DFT results

Calculations on HfPdZn4 [P6/mmm] with r2SCAN yield a lattice constant a of 4.278 Å and a lattice constant c of 5.742 Å.

Calculations on TaMn$_{2}$Si [Fm$\bar{3}$m, No. 225] with r2SCAN yield a lattice constant a of 5.830 Å.